Task: estimate the PBEsol result for HfNb2P [Cmcm] (+1.5% biaxial strain in the (001) plane).
Answer: volume 17 Å³ per atom

Q: What does AM05 give for Al2 Fe6 O1 [Fm-3m, #225] (magnetic configuration: parallel)?
A: The volume is 11 Å³ per atom.

Task: estimate the PBEsol result for Al2Si2O7 [P21/m].
Answer: volume 10 Å³ per atom

Task: estimate the PBEsol result for Ca2ZnNSb [P21/m] (-1% biaxial strain in the (100) plane).
Answer: volume 21 Å³ per atom

Task: estimate the PET-OMAD-S (machine-learned potential) result for Al4 Ga2 N3 P3 [Cm, #8] (under biaxial strain of -1% in the (100) plane).
Answer: volume 15 Å³ per atom

Q: What does PBEsol give for Ca4 S5 Zn1 [R-3m, #166]?
A: The volume is 21 Å³ per atom.

Q: What does r2SCAN give for Al3 In1 N2 P2 [Cmm2, #35]?
A: The volume is 16 Å³ per atom.

Q: What does sX-LDA give for Na2GeN2 [C2/m]?
A: The volume is 15 Å³ per atom.

Task: estimate the PBEsol result for Cd1 Hg1 S1 Se1 [Cm, #8].
Answer: volume 27 Å³ per atom

Q: What does BEEF-vdW give for Ga2Al2AsSb3 [Fmm2]?
A: The volume is 29 Å³ per atom.

Q: What does HSEsol give for Ru2 Y3 Zn4 [C2/m, #12] (under biaxial strain of +1% in the (001) plane)?
A: The volume is 19 Å³ per atom.

Q: What does r2SCAN give for Pb2 Si3 Sn3 [P3m1, #156] (3 GPa)?
A: The volume is 29 Å³ per atom.

Task: estimate the PBEsol result for Hf2 Ir5 Mn1 [Amm2, #38].
Answer: volume 15 Å³ per atom

Q: What does MACE-MPA-0 (machine-learned potential) give for In5 Sc3 [Cmmm, #65]?
A: The volume is 23 Å³ per atom.

Q: What does HSE06 give for Cr1 N4 Ti4 [I4/m, #87] (under biaxial strain of +3.6% in the (001) plane)?
A: The volume is 11 Å³ per atom.

Task: estimate the r2SCAN result for Al2 Cd1 Te4 [P-42m, #111].
Answer: volume 33 Å³ per atom